amorphous Ga$_2$O$_3$/SiGe$_3$ / r²SCAN (remark: a learned potential made the glass; this method failed its lab check) / density of the dielectric: 4.987 g/cm^3 / insulator ε$_∞$: 3.396
H in an interstitial site at the interface between NiSi$_2$(110) and the Si(110) substrate, 1.59×10¹⁴ per cm² / r²SCAN (remark: another sort of site lies lower; an idealized interface; this method failed its lab check) / energy change on moving the impurity from bulk silicon to the interface: -1.14 eV / energy to transfer the dopant from the NiSi$_2$ interior to the interface: -1.30 eV / transfer energy from bulk Si to bulk NiSi$_2$: 0.16 eV / change in n-type Schottky barrier height (doped − undoped): -0.04 eV
CaGa$_2$As$_2$ (10-14) [R-3m]/PbTiO$_3$ (100) [P4mm] heterojunction / r2SCAN+rVV10 with HSE06 band edges / VBO (CaGa$_2$As$_2$ relative to PbTiO$_3$): 3.05 eV / CBO (CaGa$_2$As$_2$ relative to PbTiO$_3$): 0.60 eV
Ibam Ba2ZnBi2(010) on F-43m BP(100) / r2SCAN+rVV10 / smallest cross-interface atomic separation: 2.77 Å / interfacial dipole: -2.98 eV
MgO (100) [Fm-3m]/BaZnOS (010) [Cmcm] junction / r2SCAN+rVV10 / ideal work of separation (W$_{sep}$): 0.36 J/m^2 / smallest cross-interface atomic separation: 2.81 Å / interfacial dipole: -0.21 eV
MoO$_3$/PtO$_2$ bilayer / r2SCAN+rVV10 / interlayer binding energy: 10.15 meV/Å²
TiRu on InP(001) / r2SCAN with HSE06 band edges (remark: this method failed its lab check) / Φ$_{Bn}$: 0.29 eV / Φ$_{Bp}$: 1.04 eV
Zr$_2$Ni (211) [I4/mcm]/ZnSb$_2$O$_6$ (100) [P4$_2$/mnm] junction / r2SCAN+rVV10 (remark: this method failed a lab check: work of separation) / ideal work of separation (W$_{sep}$): 5.28 J/m^2
interface between NiAs and InP (001) / r2SCAN with HSE06 band edges (remark: this method failed a lab check: a barrier's change between two contacts on one III–V crystal; this method failed a lab check: a barrier's change between two nitrides or other such compounds on Si or Ge) / Φ$_{Bn}$: 0.32 eV / Φ$_{Bp}$: 1.01 eV
interface between WP$_2$ and c-BN (110) / r2SCAN with HSE06 band edges (remark: this method failed its lab check) / Φ$_{Bn}$: 3.16 eV / Φ$_{Bp}$: 2.62 eV
NdZn (100) [Pm-3m]/Si$_3$Ge (110) [P-4m2] [diamond structure (100)] junction / r2SCAN+rVV10 (remark: this method failed a lab check: work of separation) / ideal work of separation (W$_{sep}$): 2.68 J/m^2
In$_{0.1875}$Al$_{0.3125}$Ga$_{0.5}$As/In$_{0.125}$Ga$_{0.875}$P$_{0.75}$Sb$_{0.25}$ interface, coherently strained to (001)-oriented GaAs / HSE06 + SOC / CBO (In$_{0.125}$Ga$_{0.875}$P$_{0.75}$Sb$_{0.25}$ relative to In$_{0.1875}$Al$_{0.3125}$Ga$_{0.5}$As): 0.167 eV / VBO (In$_{0.1875}$Al$_{0.3125}$Ga$_{0.5}$As relative to In$_{0.125}$Ga$_{0.875}$P$_{0.75}$Sb$_{0.25}$): -0.222 eV / computed bandgap of In$_{0.1875}$Al$_{0.3125}$Ga$_{0.5}$As: 1.550 eV / computed bandgap of In$_{0.125}$Ga$_{0.875}$P$_{0.75}$Sb$_{0.25}$: 1.495 eV